DFT results

Crystal	System	Functional	Result
monoclinic HfO$_{2}$(-111) ALD starting surface with 2.3 terminal hydroxyls and 2.3 bridging hydroxyls (OH) per nm²	reaction O-H* + O-Zr(NMe2)3* → (O)2Zr(NMe2)2* + HNMe2 (later ligand exchange; following O-H* + Zr(NMe2)4 → O-Zr(NMe2)3* + HNMe2; the grafted Zr is bonded to two O of the surface), surface cell area 1.31 nm²	r²SCAN+rVV10	TS distance between the H and N atoms that become bonded 1.44 angstrom; TS bond length of the O–H bond that is cleaved 1.15 angstrom; TS bond length of the Zr–N bond that is cleaved 2.32 angstrom; ν$_{i}$(TS), lower bound 603 cm⁻¹
OH-terminated α-cristobalite SiO$_{2}$(101) with 4.9 OH nm⁻² as single silanols	reaction O-SiH2(NEt2)* + H2 → O-SiH3* + HNEt2 (co-reactant's ligand exchange; following O-H* + SiH2(NEt2)2 → O-SiH2(NEt2)* + HNEt2; the grafted Si is bonded to one O of the surface), 1.63 nm² surface cell	r²SCAN+rVV10	saddle-point distance R(H···N) of the bond formed in the reaction 1.25 angstrom; saddle-point distance R(Si···H) of the bond formed in the reaction 1.83 angstrom; H-H distance at the transition state (a bond that the reaction breaks) 1.11 Å; TS bond length of the scissile Si-N bond 1.84 angstrom; lower bound on the magnitude of the unstable-mode frequency at the transition state 1308 cm⁻¹